Calculated properties

[DFT (r2SCAN)] RhPd2Pt6 (C2/m): net spin moment = 0.00 μB per atom
[DFT (r2SCAN)] Co-Ni compound Co₃Ni (Pmm2): elastic constant C44 = 101 GPa, elastic constant C55 = 71.6 GPa, elastic constant C66 = 92.3 GPa
[DFT (r2SCAN)] α-CaAlF₅: elastic shear modulus = 40.3 GPa, modulus of elasticity in tension = 105 GPa, Poisson's ratio = 0.30, calculated density = 2.94 g/cm^3, modulus of hydrostatic compression = 84.9 GPa, universal anisotropy index (5G_V/GR + KV/KR − 6) = 3.9
[DFT (r2SCAN)] Pd7InBi2As2 (C2/m): nearest-neighbour bond length d(Pd–As) = 2.46 Å, nearest-neighbour bond length d(Pd–Bi) = 2.83 Å, nearest-neighbour bond length d(Pd–In) = 2.84 Å